Computed values

* a-CaMgSi2O6, reaction Mg-O + H2O → Mg-OH + H-O of one molecule with one Mg-O bond, at one 1.97 Å bond picked as typical, with the attacked Mg bonded to 6 O, and the leaving O to 1 Si, 1 Mg and 1 Ca at angles of 101° and 129° to the bond: PBE0-D3(BJ) on r²SCAN+rVV10 geometries (remark: the same calculation in r2SCAN+rVV10 missed its lab check on reaction energies; a learned potential made the glass; other bonds change too; the search is unsure in glasses with a metal; the attacked bond doesn't fully break) reaction energy (from the free gas and the empty glass, negative if favourable) 0.28 eV
* elementary step CH3CH2CH2CH2* + * → CH3CH2CH2CH* + H* on Ir(211): RPBE//rev-vdW-DF2 (remark: not checked against measurements) reaction energy (each species adsorbed separately) -0.53 eV
* hfac loss from SiOC(CF3)(CHC(CF3)(O))* to give Si* and hfac* on Cu(111), hfac: hexafluoroacetylacetonate: RPBE//rev-vdW-DF2 (remark: not checked against measurements) reaction energy (each species adsorbed separately) -0.01 eV
* amorphous SiO2 with 4.1 OH per nm², reaction O-H* + Hf(NMe2)4 → O-Hf(NMe2)3* + HNMe2 (Hf(NMe2)4 = tetrakis(dimethylamido)hafnium) at a full inhibitor layer of pivalic acid (bound by tBuCOOH + OH* → C5H9O2* + H2O; 2.8 per nm²), less one molecule per cell,, 1.45 nm² cell: optB88-vdW//r²SCAN+rVV10 (remark: not checked against measurements; one patch of a glass that a learned potential made; the slab has a lower form) reaction energy (from the separated reactants to the adsorbed products) -2.29 eV, reaction energy (from the separated reactants to the separated products) -1.52 eV
* clean tungsten (110) surface, reaction Ru(EtCp)2 → C14H17Ru* + H* (by C-H scission; Ru(EtCp)2 = bis(ethylcyclopentadienyl)ruthenium) at a full inhibitor layer of ethanol (bound by EtOH → C2H5O* + ½ H2; 6.7 per nm²), A = 1.48 nm² per cell: optB88-vdW//r²SCAN+rVV10 (remark: not checked against measurements) reaction energy (from the separated reactants to the adsorbed products) 1.18 eV
* H2O* + I* → HI* + OH* on Si-terminated tetragonal MoSi2(112): optB88-vdW//rev-vdW-DF2 (remark: not checked against measurements) reaction energy (each species adsorbed separately) 0.30 eV
* amorphous Si2N2O with 1.7 NH2, 3.4 OH and 3.4 NH per nm², reaction BuSH → SBu* + H* (by S-H scission, opening one of the surface's Si-N bonds; BuSH = butanethiol), 1.18 nm² cell: optB88-vdW//r²SCAN+rVV10 (remark: not checked against measurements; its edge-sharing tetrahedra may be unusually reactive; one patch of a glass that a learned potential made; the slab has a lower form) reaction energy (from the separated reactants to the adsorbed products) -0.98 eV
* amorphous Si3N4 with 4.3 NH2 and 4.3 NH per nm², etch step (*N)2SiF2 + HCl(g) → (*N)SiClF2 + *NH (HCl breaking the Si-N back bond; once the site has reacted with 1 HF), at the Si that starts bonded to F at 1.59, F at 1.61, N at 1.73 and N at 1.75 Å, whose 1.73 Å bond breaks, 1.16 nm² cell: HSE06-D3(BJ)//r²SCAN+rVV10 (remark: not checked against measurements; its edge-sharing tetrahedra may be unusually reactive; one patch of a glass that a learned potential made; one site of one small amorphous model; the surface is metastable, as it has a lower form) reaction energy (from the separated reactants to the product) 0.62 eV